Simulation summary

Y-substituted Pbca HfO₂ (antipolar orthorhombic), Y/(all cations) = 12.5%, compensating O vacancy site fraction = 3.12%, film constrained in plane to the (001) net of the polar phase, biaxially strained by +2%, own lowest-energy orientation, alloy modeled by one Hf₂₈Y₄O₆₂ SQS; r2SCAN+rVV10 (remark: not checked against measurements); energy relative to the polar Pca21 film: -20.4 meV per formula unit
tetragonal (P42/nmc) HfO2 with Al on 12.5% of the cation sites and compensating vacancies on 3.12% of the O sites, clamped to the polar phase's (111) plane at -2% biaxial strain, in its own lowest orientation, one quasi-random Hf28Al4O62 cell; PBEsol (remark: the same calculation in r2SCAN+rVV10 missed its lab check; a more distorted form of the stress-free polar phase is lower; the tetragonal cell is distorted, and is tetragonal only on average); energy relative to the polar Pca21 film: -68.7 meV per formula unit
t-HfO₂:Nd (P42/nmc) with 6.25% Nd on the cation sublattice and 1.56% charge-compensating V_O on the O sublattice, film constrained in plane to the (111) net of the polar phase, biaxially strained by +2%, own lowest-energy orientation, alloy modeled by one Hf₃₀Nd₂O₆₃ SQS; PBEsol (remark: the same calculation in r2SCAN+rVV10 missed its lab check; the tetragonal cell is distorted, and is tetragonal only on average); energy relative to the polar Pca21 film: 7.0 meV per formula unit
t-HfO₂:Gd (P42/nmc) with 12.5% Gd on the cation sublattice and 3.12% charge-compensating V_O on the O sublattice, film constrained in plane to the (001) net of the polar phase, biaxially strained by -2%, own lowest-energy orientation, alloy modeled by one Hf₂₈Gd₄O₆₂ SQS; PBEsol (remark: the same calculation in r2SCAN+rVV10 missed its lab check; the tetragonal cell is distorted, and is tetragonal only on average); energy relative to the polar Pca21 film: -17.5 meV per formula unit
Pca2₁ ZrO₂ with 12.5% Ga on cation sites, compensated by vacancies on 3.12% of O sites, film constrained in plane to the (111) net of the polar phase, biaxially strained by 0%, own lowest-energy orientation, alloy modeled by one Zr₂₈Ga₄O₆₂ SQS; LDA (remark: not checked against measurements; the polar phase is strongly distorted; the best-oriented polar phase is strongly distorted); energy relative to the polar Pca21 film: -1.4 meV per formula unit
antipolar orthorhombic ZrO₂ (Pbca) with 3.12% N substitution on the anion sublattice and 1.56% compensating vacancies on the O sublattice, in-plane lattice fixed to that of the (001)-oriented polar phase under -2% biaxial strain, own lowest-energy orientation, Zr₃₂O₆₁N₂ supercell; r2SCAN+rVV10 (remark: not checked against measurements); energy relative to the polar Pca21 film: -42.6 meV per formula unit
(Y, Ta) co-doped monoclinic HfO₂ (P21/c) with 6.25% Y and 6.25% Ta on the cation sites, film constrained in plane to the (001) net of the polar phase, biaxially strained by -2%, own lowest-energy orientation, alloy modeled by one Hf₂₈Y₂Ta₂O₆₄ SQS; PBEsol (remark: not checked against measurements); energy relative to the polar Pca21 film: -43.7 meV per formula unit
Hf₀.₅Zr₀.₅O₂ with the monoclinic P21/c structure and 12.5% cationic substitution by Ce, film constrained in plane to the (001) net of the polar phase, biaxially strained by -2%, own lowest-energy orientation, alloy modeled by one Hf₁₄Zr₁₄Ce₄O₆₄ SQS; PBEsol (remark: not checked against measurements; the monoclinic phase is strongly distorted); energy relative to the polar Pca21 film: -15.6 meV per formula unit
t-ZrO₂:Lu (P42/nmc) with 6.25% Lu on the cation sublattice and 1.56% charge-compensating V_O on the O sublattice, film constrained in plane to the (111) net of the polar phase, biaxially strained by 0%, own lowest-energy orientation, alloy modeled by one Zr₃₀Lu₂O₆₃ SQS; PBEsol (remark: the same calculation in r2SCAN+rVV10 missed its lab check); energy relative to the polar Pca21 film: 4.9 meV per formula unit
Pca2₁ Hf₀.₅Zr₀.₅O₂ with 3.12% Sr on cation sites, compensated by vacancies on 1.56% of O sites, film constrained in plane to the (111) net of the polar phase, biaxially strained by -3%, own lowest-energy orientation, alloy modeled by one Zr₁₆Hf₁₅SrO₆₃ SQS; r²SCAN (remark: not checked against measurements); energy relative to the polar Pca21 film: -0.2 meV per formula unit
Gd-substituted Pbca Hf₀.₅Zr₀.₅O₂ (antipolar orthorhombic), Gd/(all cations) = 12.5%, compensating O vacancy site fraction = 3.12%, film constrained in plane to the (111) net of the polar phase, biaxially strained by -2%, own lowest-energy orientation, alloy modeled by one Hf₁₄Zr₁₄Gd₄O₆₂ SQS; PBEsol (remark: not checked against measurements); energy relative to the polar Pca21 film: 6.4 meV per formula unit
Pca2₁ HfO₂ with 6.25% La on cation sites, compensated by vacancies on 1.56% of O sites, film constrained in plane to the (111) net of the polar phase, biaxially strained by 0%, own lowest-energy orientation, alloy modeled by one Hf₃₀La₂O₆₃ SQS; PBEsol (remark: not checked against measurements); energy relative to the polar Pca21 film: 0.0 meV per formula unit